First-principles data

compound	symmetry	system	method	remark	result
the reactant complex of the gas-phase reaction Al(CH3CH(CH3)O)(CH3)2 + SiH3OH → Al(OSiH3)(CH3)2 + CH3CH(CH3)OH	-	singlet; second reactant: a molecular model of a lone silanol, in its smallest model; surface modeled: silica	ωB97M-V//ωB97X-D3(BJ)	not checked against measurements	enthalpy relative to the separated reactants at 298 K -72.7 kJ/mol
free pair of neutral silicon and tungsten atoms	-	lowest state found, referenced to the free atoms	scalar-relativistic MP2	not checked against measurements; lacks spin-orbit coupling, which matters here	potential energy of interaction with the atoms 1.6 Å apart 5.631 eV; potential energy of interaction with the atoms 1.8 Å apart -0.109 eV; potential energy of interaction with the atoms 2 Å apart -2.628 eV; potential energy of interaction with the atoms 2.2 Å apart -3.124 eV
clean (110) surface of tungsten	-	reaction Mo(NMe2)4 → C8H23MoN4* + H* (by C-H scission; Mo(NMe2)4 = tetrakis(dimethylamido)molybdenum) at a full inhibitor layer of (dimethylamino)trimethylsilane (bound by SiMe3(NMe2) → SiC5H14N* + ½ H2; 2.0 per nm²), A = 1.48 nm² per cell	r2SCAN+rVV10	not checked against measurements; a product has no bond to the surface, and might desorb	reaction energy to the adsorbed products, relative to the separated reactants -0.85 eV
GeS2 with an amorphous structure	-	one H2 molecule, lowest-energy interstitial site of one cell, centre 3.12 Å from the nearest pristine host atom, shortest contact with the host H···S 2.98 Å	r2SCAN on r2SCAN+rVV10 geometries	not checked against measurements; a learned potential made the glass	ΔE_sol (free gas → dissolved state, negative if exothermic) 0.00 eV
Mn substituting for Sc at the Σ5 (210)[001] symmetric tilt grain boundary in L12 Al3Sc	-	2.68 solute atoms per nm²	r2SCAN + Landauer transport	this method missed its lab check on pure metals' clean boundaries; what a magnetic solute adds depends strongly on the functional; may not be converged	excess specific resistance relative to the clean boundary 0.42 fΩ m²; specific resistance (resistance × area) 1.96 fΩ m²; 1 − T̄ (T̄ = mean electron transmission probability) 53.0 %; Landauer–Büttiker conductance per unit area 0.2709 ×10¹⁵ S/m²
amorphous In-Ga oxide (In:Ga = 1:2)	-	Ga atom (bonded to 4 O; to 5 O without the defect; 2.03 Å from the defect) at an O vacancy (charge +2; the missing O was bonded to 1 In and 2 Ga; nearest metals In at 1.9 Å, Ga at 2.0 Å, Ga at 2.1 Å, In at 3.3 Å and In at 3.4 Å)	LAK on r2SCAN geometries	such values missed their lab check; a learned potential made the glass; includes a lasting rearrangement of the glass; the sign means little, as η is near 1	⁷¹Ga C_Q -13.1 MHz
OH-terminated m-HfO2(-111) (terminal OH: 2.3 nm⁻², bridging OH: 2.3 nm⁻²)	-	C atom (in C4H13HfN2; bonded to 3 H and N; one of 4 alike) of the adsorbed product of the step O-Hf(NMe2)3* → O-HfH(NMe2)2* + MeN=CH2 (earlier: Hf(NMe2)4 binds at O-H and loses NMe2 as HNMe2), surface concentration Γ = 0.76 nm⁻²	r2SCAN ΔSCF on r2SCAN+rVV10 geometries	its lab check passed, but had no case like this; the product may have lower forms	C 1s core-electron binding energy (CEBE) from the adsorbate-free substrate's vacuum level on a scale anchored to one measured line 290.65 eV
wurtzite AlN containing 33.3 at.% ytterbium relative to total cations	-	zero pressure, single Al32Yb16N48 SQS realization, lowest switching path found with all atoms free to move independently, 48 f.u.	r2SCAN+rVV10	4f levels left out	average volume per cation in the transition-state structure 24.80 Å3; c/a ratio at the saddle point 1.543; calculated energy gap (at the transition state) 3.23 eV
p(2×2)-O/Ir(111) (0.25 ML, fcc hollow)	-	C atom (in C9H15Pt; bonded to H, 2 C and Pt, and to Ir of the surface) of the adsorbed product of the step Pt(MeCp)Me3 → C9H15Pt* + H* (Pt(MeCp)Me3 dissociates at a C-H bond of the ring's methyl), surface concentration Γ = 0.98 nm⁻²	r2SCAN+rVV10	the product may have lower forms	C–H bond length 1.10 Å; min. C-C bond distance 1.47 Å; C-C bond length (max) 1.48 Å; C–Pt bond length 2.43 Å; C–Ir bond length to the surface 2.24 Å; vertical distance above the highest heavy atom of the adsorbate-free surface 1.1 Å
amorphous InGaZnO4 of low density (5.53 g/cm³)	-	Ga atom (with a share of the trapped electrons; neighbours O at 1.86, 1.88 and 2.03 Å; nearest metal Zn at 2.42 Å; 1.43 Å from the defect) at an O vacancy (charge 0; the missing O was bonded to 1 Ga and 2 Zn; nearest metals Ga at 1.4 Å, Zn at 1.8 Å, Ga at 2.9 Å, Zn at 3.1 Å and Ga at 3.8 Å)	LAK on r2SCAN geometries	such values missed their lab check; a learned potential made the glass	⁷¹Ga C_Q -28.0 MHz; ηQ 0.82
I⁻ formation from gaseous RhI4 by electron-induced ion-pair dissociation, leaving a rearranged RhI3⁺ fragment	-	-	PBE0-D3(BJ)//ωB97X-D3(BJ)	not checked against measurements; a ground state's spin is unsure	Eth (thermochemical, 0 K) 7.21 eV
zinc-blende ZnSe	F-43m	Zr on Zn's site	r2SCAN	the spin is unsure	unpaired-electron count n_unp at a net charge of +2 0.0; unpaired-electron count n_unp at a net charge of +1 1; unpaired-electron count n_unp at a net charge of 0 2; Zr local moment for q = +1 (PAW sphere) 0.66 μB; Zr local moment for q = 0 (PAW sphere) 1.16 μB
GaN(10-10), with one NH2 on each top Ga and one H on each top N	-	reaction N-GaMe2* + NH2 → N-GaMe(CH2)* + NH3 (hydrogen abstraction by a radical; following N-H* + GaMe3 → N-GaMe2* + CH4; the grafted Ga is bonded to one N and one NH2 of the surface), 0.99 nm² cell	transition-state theory on HSE06-D3(BJ)//r2SCAN+rVV10	not checked against measurements	log10(k/s⁻¹) from the adsorbed state at 300 °C 9.0; log10(k/s⁻¹) from the adsorbed state at 400 °C 9.2
indium zinc oxide (amorphous, 2 In per 1 Zn)	-	O atom (neighbours Zn at 1.92 Å (which has 4 O), In at 2.04 Å (5 O), In at 2.09 Å (5 O); 3.88 Å from the defect) at an O vacancy holding one H (charge +1; as H on metal; the missing O was bonded to 3 In and 1 Zn; nearest metals Zn at 2.2 Å, In at 2.2 Å, In at 2.3 Å, In at 2.3 Å and Zn at 3.4 Å)	HSE06 on r2SCAN geometries	such values missed their lab check; a learned potential made the glass	¹⁷O quadrupole coupling C_Q (eQV_zz/h) 5.77 MHz; ηQ 0.57
amorphous mixed oxide of indium, gallium and zinc in the atomic proportions 2:1:1	-	O atom (bonded to 3 In and 1 Ga at 1.84 to 2.61 Å), sample 3, generated by quenching, no defect introduced	r2SCAN	such values missed their lab check; a learned potential made the glass	¹⁷O quadrupole coupling C_Q (eQV_zz/h) 4.81 MHz; ηQ 0.10
free pair of neutral copper and mercury atoms	-	lowest state found, referenced to the free atoms	scalar-relativistic LDA	not checked against measurements	potential energy of interaction with the atoms 0.35 Å apart 8105.9 eV; potential energy of interaction with the atoms 0.4 Å apart 5530.3 eV; potential energy of interaction with the atoms 0.45 Å apart 3903.0 eV; potential energy of interaction with the atoms 0.5 Å apart 2808.6 eV; potential energy of interaction with the atoms 0.6 Å apart 1479.6 eV; potential energy of interaction with the atoms 0.7 Å apart 816.6 eV
La–Gd co-doped polar o-phase HfO2 (Pca2_1) with La on 3.12% and Gd on 3.12% of cation sites, compensated by vacancies on 1.56% of O sites	-	fully relaxed (zero stress), one Hf30LaGdO63 SQS realization, single ferroelectric domain, Voigt axes 1 ∥ long lattice vector and 3 ∥ P counted from fluorite	r2SCAN	not checked against measurements	second-order elastic constant C44 91 GPa; second-order elastic constant C55 83 GPa; second-order elastic constant C66 120 GPa
an adatom of Ti on free-standing monolayer 1T-PtSe2	-	-	HSE06	the same atoms are lower as another defect; a hybrid suits the metal reservoir poorly; not checked against measurements	formation energy of the neutral defect relative to hcp Ti -0.12 eV
4H-SiC	P63mc	N on C's site next to interstitial O, 4H polytype, charge +1, on the C site with 4 Si at 1.88 to 1.90 Å, atom: Si with 1 O at 1.59 Å, 2 C at 1.82 Å and 1 N at 1.88 Å, 1.6 Å from the defect	HSE06 ΔSCF on r2SCAN geometries	such values missed their lab check; the frozen core may make Si's shifts 10 to 20% too large	Si 2p binding energy shift with respect to the corresponding site in the pristine bulk 1.39 eV; Si 2p BE shift referenced to the mean over Si sites in the pristine host 1.41 eV
10-cation-layer free-standing (11-20) slab of hexagonal wurtzite ZnO (P63mc)	-	without adsorbed species	one-shot HSE06 on r2SCAN+rVV10 orbitals and geometries	this method missed its lab check; the k-mesh can miss a band edge	ionization energy from the bulk VBM averaged over both surfaces 7.31 eV
α-cristobalite SiO2(101) with 4.9 single silanols per nm²	-	reaction O-H* + Ru(EtCp)(dmpd) → O-Ru(EtCp)* + Hdmpd (first ligand exchange; dmpd = 2,4-dimethylpentadienyl), 1.63 nm² cell	transition-state theory on rev-vdW-DF2//r2SCAN+rVV10	r2SCAN+rVV10 missed its lab check on barriers; the products lie above the transition state	log10(k/s⁻¹) from the adsorbed state at 100 °C -1.4; log10(k/s⁻¹) from the adsorbed state at 200 °C 1.7; log10(k/s⁻¹) from the adsorbed state at 300 °C 3.7; log10(k/s⁻¹) from the adsorbed state at 400 °C 5.1
indium zinc oxide (amorphous, 1 In per 5 Zn)	-	Zn atom (bonded to 4 O at 2.00 to 2.05 Å), sample 1, generated by quenching, no defect introduced	r2SCAN with semicore states	such values missed their lab check; a learned potential made the glass	zinc-67 quadrupolar coupling C_Q -16.0 MHz
distorted, bare (100) slab of cubic TaN	-	B atom (in B2H6; bonded to 3 H, and to N and Ta of the surface) of reacted B2H6 (rearranged), surface concentration Γ = 0.65 nm⁻²	r2SCAN ΔSCF on r2SCAN+rVV10 geometries	not checked against measurements; the thin slab distorts; the surface is metastable, as it has a lower form; the slab is probably too thin, so it may be 0.4 eV off; other products may be lower	chemical shift of the boron 1s binding energy relative to B with 4 H and one B as neighbours in B2H6 vapour after adding the work function of the surface without adsorbate -2.79 eV; initial-state contribution to the B 1s core-level shift relative to B bonded to 4 H and B in gas-phase B2H6 (work function of the adsorbate-free surface added) 0.31 eV; final-state relaxation component of the B 1s chemical shift referenced to B bonded to 4 H and B in the free B2H6 molecule after adding the work function of the surface without the adsorbate -3.10 eV
body-centered cubic vanadium	-	-	HSE06	not checked against measurements; this method has a lower state, which isn't used	combined area of the spin-up and spin-down Fermi surfaces 85.2 Å⁻²; vF (Fermi-surface average) 5.86 ×10⁵ m/s; Fermi-level DOS per atom 1.31 states/(eV atom)